We ran DFT-PBEsol on a neutral palladium vacancy in LiPd2Sn (space group Fm-3m, No. 225) (32-atom cell) and found that its N(E) within ~0.4 eV of EF is 0.379 states/eV per atom.
We ran DFT-PBE on a bismuth-on-magnesium substitution (next to 2 P and 2 Se) in Mg4P2Se (space group P4/mmm, No. 123) (1 in 16) and found that its N(E) within ~0.4 eV of EF is 0.343 states/eV per atom.
When a neutral tungsten-on-niobium antisite defect in NbWS3Te (space group P3m1, No. 156) (24-atom cell) is calculated with rev-vdW-DF2 (remark: doubtful), the N(E) within ~0.4 eV of EF is 0.421 states/eV per atom.
We ran WC on ZrMo2N3 (space group Cmc21, No. 36) and found that its N(E) within ~0.4 eV of EF is 0.316 states/eV per atom.